MnSO4 (No. 63) was studied in r²SCAN+U, where its calculated direct gap Eg^dir equals 5.03 eV.